First-principles data

Calculations on NiSi<sub>2</sub> in Fm-3m, #225 (fluorite-type structure, in shear on (111) along [11-2], other stresses relaxed) with r2SCAN meta-GGA yield a shortest Si-Si distance (among the unstrained crystal's neighbours, at the highest stress) of 2.34 Å, a longest Si-Si distance (among the unstrained crystal's neighbours, at the highest stress) of 2.99 Å, a shortest Ni-Si distance (among the unstrained crystal's neighbours, at the highest stress) of 2.3 Å and a longest Ni-Si distance (among the unstrained crystal's neighbours, at the highest stress) of 2.47 Å.
Calculations on monolayer Sn<sub>2</sub>SSe in the SnS structure, Sn and S on top, Sn and Se at the bottom (in a form that is relaxed from a start with the two planes slid opposite ways, and the metals close together between the chalcogens, on the polar form's lattice) with r2SCAN+rVV10 (remark: not checked against measurements) yield an energy relative to the polar form of 258.72 meV per 4-atom cell.
Calculations on randomly distributed substitutional F on Cu sites in Cu in Fm-3m, #225 (2.9 per 100 lattice sites, atoms at rest, averaged over directions) with r2SCAN + Kubo-Greenwood on PBEsol geometries (remark: many defects may have changed form on relaxing) yield a residual resistivity of 11.5 μΩ cm and a residual resistivity per defect concentration of 4.0 μΩ cm per % of sites.
With r2SCAN on HSE06 geometries, we obtain for the Mg<sub>Zr</sub>-F<sub>O</sub> associate in m-O<sub>2</sub>Zr (charge 0, spin 1/2, on the O site with 3 Zr at a mean 2.09 Å, about C1 symmetry, nucleus: Zr with 7 O at 2.03 to 2.26 Å, 2.2 Å from the atom with the most spin) (remark: this charge is never the stable one) a quadrupole coupling eQVzz/h of ⁹¹Zr of 13.5 MHz and a net spin on the atom (in its Voronoi cell) of -0.014 electrons.
With rev-vdW-DF2 on r2SCAN+rVV10 geometries, we obtain for the reaction Ge-Se + H2O → Ge-OH + H-Se of one molecule with one Ge-Se bond in amorphous GeSe2 (at one 2.39 Å bond picked as typical, with the attacked Ge bonded to 4 Se, and the leaving Se to 2 Ge at an angle of 78° to the bond) (remark: the same calculation in r2SCAN+rVV10 missed its lab check on reaction energies; a learned potential made the glass) a reaction energy (from the free gas and the empty glass, negative if favourable) of 0.39 eV.
With r2SCAN on r2SCAN+rVV10 geometries, we obtain for a surface O atom (bonded to H and 3 Cu; 0.2 Å below the adsorbate-free surface's top heavy atom) beside intact adsorbed HCOOH on clean (111)-oriented Cu<sub>2</sub>O surface (coverage 0.81 per nm²) (remark: another termination may be more stable; the surface is metastable, as it has a lower form; partly dissociated, with a bond stretched by over 18%; includes a rearrangement of the slab) a Bader charge of O (ground state) of -1.14 e and a Bader charge of O (with the core hole, counting its charge) of -0.75 e.
With transition-state theory on PBEsol with r2SCAN+rVV10's prefactor, we obtain for a single Sn adatom at an A step (with a square microfacet) of Re(0001) (remark: the same calculation in r2SCAN+rVV10 missed its lab check on barriers) a rate per path of descending the step by a hop (25 °C) of 1.9e+08 s⁻¹, a rate per path of descending the step by a hop (100 °C) of 1.2e+09 s⁻¹, a rate per path of descending the step by a hop (250 °C) of 9.1e+09 s⁻¹ and a rate per path of descending the step by a hop (400 °C) of 2.8e+10 s⁻¹.
Calculations on a shorted capacitor of polar (Pca21) Hf0.5Zr0.5O2 (001) between Ti-ended TiN(111) electrodes (8 cation planes thick, ordered alloy, rock-salt TiN strained to fit the film, abrupt single-domain model, polarization counted from cubic fluorite, polarized from bottom to top, with one O vacancy between cation planes 5 and 6 from the bottom, on a site that is threefold in the bulk, one per 79 Å², neutral cell, planes counted from the interface that the polarization points away from) with r2SCAN+rVV10 (remark: not checked against measurements; the film became distorted at an interface) yield an out-of-plane polar cation-anion offset in cation plane 2 of 0.25 Å, an out-of-plane polar cation-anion offset in cation plane 3 of 0.26 Å, an out-of-plane polar cation-anion offset in cation plane 4 of 0.26 Å, an out-of-plane polar cation-anion offset in cation plane 5 of 0.26 Å, an out-of-plane polar cation-anion offset in cation plane 6 of 0.27 Å and an out-of-plane polar cation-anion offset in cation plane 7 of 0.18 Å.
With r2SCAN+rVV10, we obtain for a 6-atom Ir cluster on bare monoclinic WO3(001) (lowest flat-lying form) a shortest Ir-Ir distance within the cluster of 2.31 Å, a shortest distance to a surface O atom of 1.93 Å, a net Bader charge on the cluster of 1.43 e, a net Hirshfeld spin moment on the cluster of 1.1 μB and an adhesion energy against the free cluster frozen in this shape (positive if bound) of 8.26 eV.
Calculations on solute Mg atoms in Si<sub>2</sub>Zr in Cmcm, #63 (rich limits set by the pure elements or spontaneous vacancies, ignoring other compounds) with r2SCAN meta-GGA (remark: this method missed its lab check) yield an equilibrium activation energy of diffusion by Si vacancies, from its most stable site (Zr-rich) of 1.36 eV and an equilibrium activation energy of diffusion by Si vacancies, from its most stable site (Si-rich) of 2.15 eV.
Calculations on the v<sub>In</sub>-F<sub>O</sub> associate in bixbyite In<sub>2</sub>O<sub>3</sub> (on the In site with 6 O neighbours at a mean 2.19 Å, net spin 2 μB at charge +2 and 1 μB at charge +1) with HISS (remark: the same atoms are lower as another defect; the host also self-traps holes; such barriers missed their lab check, and real ones can be far lower) yield a classical capture barrier from the configuration-coordinate curves (hole capture at charge +1) of 0.00 eV and a Marcus capture barrier (hole capture at charge +1) of 0.00 eV.
With r2SCAN meta-GGA, we obtain for an O atom (bonded to 3 In; to 3 In and 1 Zn without the defect; 2.40 Å from the defect) at an O vacancy (charge +2; the missing O was bonded to 4 In; nearest metals In at 2.3 Å, In at 2.4 Å, In at 2.5 Å, In at 2.8 Å and Zn at 3.4 Å) in amorphous In-Zn oxide (In:Zn = 2:1) (remark: not checked against measurements; a learned potential made the glass; without the cell's charged background, about 0.2 eV higher per unit of positive charge; with the core hole its sign may differ) an initial-state O 1s binding-energy shift (relative to its element's mean in the defect-free film) of 0.05 eV and an initial-state O 1s binding-energy shift (relative to the same atom without the defect) of 0.38 eV.
Calculations on an O atom (bonded to 2 Ga and 1 Zn; 3.65 Å from the defect) at interstitial H (charge -1; as H on metal; nearest metals Ga at 1.6 Å, Ga at 2.3 Å, Ga at 2.6 Å, Ga at 3.0 Å and Ga at 3.2 Å) in amorphous Ga-Zn-O with Ga:Zn = 5:1 with r2SCAN meta-GGA (remark: not checked against measurements; a learned potential made the glass; usually not the lowest form at this charge; without the cell's charged background, about 0.2 eV higher per unit of positive charge; with the core hole its sign may differ) yield an initial-state O 1s binding-energy shift (relative to its element's mean in the defect-free film) of -0.31 eV and an initial-state O 1s binding-energy shift (relative to the same atom without the defect) of -0.10 eV.
With DFT-LDA, we obtain for cation-codoped polar orthorhombic ZrO<sub>2</sub> containing Sr (3.12% of cation sites) and Mo (3.12% of cation sites) (stress-free, one quasi-random Zr30SrMoO64 cell, uniform polarization reversal with oxygen crossing the cation planes, through Pbcm) (remark: not checked against measurements) a switching barrier of 123.4 meV per formula unit, an energy of the reversed state relative to the start, with the dopants left in place of 0.5 meV per formula unit and a spontaneous polarization (half the charge switched along c) of 66.4 μC/cm².
Calculations on the etch step (*O)SiF3 + HF(g) + H2O(g) → *OH + H2O(g) + SiF4(g) (HF breaking the last Si-O back bond, with H2O as the proton's relay; once the site has reacted with 1 HF) on amorphous SiO2 with 4.1 F per nm² (at the Si that starts bonded to F at 1.56, F at 1.57, F at 1.57 and O at 1.61 Å, whose 1.61 Å bond breaks, 1.45 nm² cell) with rev-vdW-DF2//r2SCAN+rVV10 (remark: not checked against measurements; one patch of a glass that a learned potential made; one site of one small amorphous model; the surface is metastable, as it has a lower form) yield a co-adsorption energy of both molecules before reaction (negative if bound) of -0.90 eV, a reaction energy (from the separated reactants to the separated products) of -0.24 eV, a reaction energy (from the separated reactants to the separated products, at the best site found) of -0.30 eV, a reaction energy (from the separated reactants to the adsorbed products, before desorption) of -1.11 eV and a desorption energy of both gaseous products of 0.88 eV.
With LDA on r2SCAN+rVV10 geometries, we obtain for a (0001)-cut slab of B4 (wurtzite, P63mc) ZnO with 7 cationic layers and vacuum on both sides (2×2 cell, with 2 × (OH⁻ added on the positive face and H⁺ added on the negative face), doped with 1 Ga for Zn and 1 N for O per 36 Å² cell, dopants in the outermost cation layer at the polarization's positive face) (remark: the same calculation in r2SCAN+rVV10 missed its lab check) a segregation energy from the film's middle (negative if favorable) of -0.300 eV per Ga.
With LAK on r2SCAN geometries, we obtain for an O atom (neighbours Ga at 1.87 Å (which has 4 O), Ga at 1.89 Å (4 O), In at 2.17 Å (4 O); 6.4 Å from the defect) at an O vacancy holding one H (charge 0; as H on metal; the missing O was bonded to 1 In and 2 Ga; nearest metals Ga at 1.9 Å, In at 2.2 Å, Ga at 2.3 Å, Ga at 3.1 Å and Ga at 3.5 Å) in amorphous In-Ga-O with In:Ga = 1:5 (remark: not checked against measurements; a learned potential made the glass; this form is never the stable one in HSE06) an isotropic ¹⁷O hyperfine coupling of -65.4 MHz, a principal ¹⁷O hyperfine value (smallest in size) of -56.3 MHz, a principal ¹⁷O hyperfine value (middle in size) of -56.4 MHz and a principal ¹⁷O hyperfine value (largest in size) of -83.5 MHz.
With RPBE//r2SCAN+rVV10, we obtain for the reaction Pb* + 2 F* + 2 H(Me2amd)(g) → Pb vacancy + Pb(Me2amd)2(g) + 2 HF(g) (Me2amd = N,N'-dimethylacetamidinate) at a top Pb atom (originally bonded to 7 F) on β-PbF<sub>2</sub> (111) surface (1.35 nm² cell) (remark: r2SCAN+rVV10 missed its lab check on which materials etch; may include a rearrangement of the surface; the vacancy's form may be peculiar to r2SCAN+rVV10) an overall reaction energy per atom removed of 3.91 eV.
With optB88-vdW on rev-vdW-DF2 geometries, we obtain for an ordered monolayer of the phosphonic acid C12H27O3P (R-PO(OH)2 → RPO3H* + H*, R = dodecyl, H* on a surface anion) on bare La<sub>2</sub>O<sub>3</sub>(0001) in its hexagonal polymorph (remark: this kind of calculation missed its lab check; at one density or more, protons moved, so the layer isn't quite the equation's product; at one density or more, includes a rearrangement of the surface) a packing density with the lowest energy per molecule (out of 2.99, 3.74 and 4.99) of 2.99 molecules/nm².
Calculations on a shorted capacitor of polar (Pca21) Hf0.5Zr0.5O2 (111) between Ru(0001) electrodes (6 cation planes thick, ordered alloy, hcp Ru strained to fit the film, abrupt single-domain model, polarization counted from cubic fluorite, with Zr in place of all the outermost cations at its top interface) with RPBE on r2SCAN+rVV10 geometries (remark: not checked against measurements; such voltages were far off in lab checks, mostly with the wrong sign) yield a built-in voltage (top electron barrier minus bottom, at zero displacement field) of 0.04 V.
Calculations on the etch step *SnCl2 + HCl(g) → *SnCl2-Cl + H (on 1 O) (HCl splitting its H-Cl bond; once the site has reacted with 2 HCl) on bare rutile SnO<sub>2</sub>(110) slab (1.29 nm² cell) with rev-vdW-DF2//r2SCAN+rVV10 (remark: not checked against measurements; sensitive to the slab's thickness) yield an adsorption energy before reaction (negative if bound) of -0.21 eV.
Calculations on gaseous AlH3(NHMe2) (name: (dimethylamine)trihydridoaluminium) with G0W0@ωB97X-D3(BJ)//ωB97X-D3(BJ) yield a binding energy of occupied level 1 (counted from the highest, with levels of like energy grouped) of 10.1 eV.
With DD-PBE0 on HSE06 geometries, we obtain for the O<sub>i</sub>-Nb<sub>Hf</sub> associate in monoclinic HfO<sub>2</sub> in P2<sub>1</sub>/c, #14 (charge 0, spin 1/2, about C1 symmetry, nucleus: Hf with 7 O at 2.05 to 2.26 Å, 3.12 Å from the atom with the most spin) (remark: this charge is never the stable one) a net spin on the atom (in its Voronoi cell) of -0.007 electrons.
Calculations on the reaction SnH4(g) → SnH3* + H* (dissociative adsorption; SnH3 goes to the Sn atom and H to the Ge atom) at the two atoms of one dimer (bare Ge and bare Sn) on Ge(001)-(2×1):H surface, apart from the reacting sites (2.56 nm² cell) with r2SCAN+rVV10 (remark: the saddle covers only part of the step) yield a zero-point correction to the activation barrier (from the adsorbed state) of -0.02 eV and a zero-point correction to the transition-state energy (relative to the separated reactants) of 0.01 eV.
With r2SCAN on r2SCAN+rVV10 geometries, we obtain for a C atom (in C2H5Zn; bonded to 3 H and C) of the adsorbed product of the step ZnEt2 → ZnEt* + Et* on bare (111)-oriented nickel surface (coverage 1.20 per nm²) (remark: the product may have lower forms; the hole is probably overscreened in this small cell; a charge-transfer final state, so the main line may lie higher) a Bader charge of C (with the core hole, counting its charge) of -1.09 e and an adsorbate's gain of Bader electrons with the core hole (which overstates the charge transfer) of 0.55.
Calculations on an O atom (bonded to 1 In, 1 Ga and 1 Zn at 1.84 to 2.08 Å) in amorphous In-Ga-Zn oxide (In:Ga:Zn = 1:4:1) (defect-free, quenched sample 3) with r2SCAN with semicore states (remark: such values missed their lab check; a learned potential made the glass) yield a quadrupole coupling C_Q of ¹⁷O of 4.61 MHz.
With HSE06 on r2SCAN geometries, we obtain for an O atom (neighbours Ga at 1.87 Å (which has 3 O), Ga at 1.88 Å (4 O), In at 2.08 Å (4 O); 3.0 Å from the defect) at an O vacancy holding one H (charge 0; as H on metal; the missing O was bonded to 2 Ga and 1 Zn; nearest metals Ga at 1.5 Å, Zn at 2.0 Å, In at 3.0 Å, Zn at 3.2 Å and Zn at 3.3 Å) in amorphous In-Ga-Zn-O (In:Ga:Zn = 1:1:2) (remark: not checked against measurements; a learned potential made the glass; this form is never the stable one in HSE06) an isotropic ¹⁷O hyperfine coupling of -89.0 MHz, a principal ¹⁷O hyperfine value (smallest in size) of -79.0 MHz, a principal ¹⁷O hyperfine value (middle in size) of -80.0 MHz and a principal ¹⁷O hyperfine value (largest in size) of -107 MHz.
Calculations on the Ga<sub>Al</sub>-B<sub>Al</sub> associate in 2H-AlN (charge +1, spin 1/2, about C1 symmetry, nucleus: Al with 4 N at 1.87 to 1.90 Å, 1.9 Å from the atom with the most spin) with DD-PBE0 on HSE06 geometries yield a quadrupole coupling eQVzz/h of ²⁷Al of 5.60 MHz and a net spin on the atom (in its Voronoi cell) of 0.002 electrons.
With r2SCAN+rVV10, we obtain for the band of the antisymmetric N-H stretch of weakly hydrogen-bonded NH2 bonded to Si (mixed with the symmetric N-H stretch of hydrogen-bonded NH2 bonded to Si; one mode per cell) at the reacting site before the step N-H* + SiMe3(NMe2) → N-SiMe3* + HNMe2 on a-Si<sub>3</sub>N<sub>4</sub> with 4.3 NH<sub>2</sub> sites/nm² and 4.3 NH sites/nm² (1.2 nm² cell) (remark: such values missed their lab check in r2SCAN+rVV10; one small patch, and a learned potential made the glass; rough for a hydrogen-bonded group) an anharmonic wavenumber (Morse estimate) of 3354 cm-1.
Calculations on the Ga<sub>Si</sub>-Ga<sub>Si</sub> associate in diamond cubic Si in Fd-3m, #227 (net spin 1 μB at charge -1 and 0 μB at charge -2) with r2SCAN meta-GGA (remark: the pair isn't bound at some charges; such energies were too low in their lab check) yield a vertical photoionization energy (electron release from charge -2) of 0.26 eV and a vertical emission energy if radiative (hole capture at charge -2) of 0.52 eV.
With r2SCAN ΔSCF on r2SCAN+rVV10 geometries, we obtain for a C atom (bonded to F and 2 C, and to Ga of the surface; one of 2 alike) of intact adsorbed hexafluorobutadiene on clean (10-10)-oriented GaN surface (coverage 1.01 per nm²) (remark: not checked against measurements) a core-level C 1s binding-energy shift (relative to C bonded to 2 C and F in gaseous C4F6) of -3.24 eV, an initial-state part of the C 1s shift (relative to C bonded to 2 C and F in gaseous C4F6) of -0.89 eV and a final-state (screening) part of the C 1s shift (relative to C bonded to 2 C and F in gaseous C4F6) of -2.35 eV.
With HSE06 hybrid DFT, we obtain for the Si<sub>Al</sub>-C<sub>Al</sub> associate in sapphire (Al<sub>2</sub>O<sub>3</sub>) (charge -1, spin 1/2, about C1 symmetry, nucleus: O with 3 Al at 1.76 to 1.84 Å, 2.29 Å from the atom with the most spin) a principal ¹⁷O hyperfine value (smallest in size) of -57.5 MHz, a principal ¹⁷O hyperfine value (middle in size) of -57.6 MHz, a principal ¹⁷O hyperfine value (largest in size) of -106 MHz and a core-polarization part of the isotropic ¹⁷O hyperfine coupling of 12.2 MHz.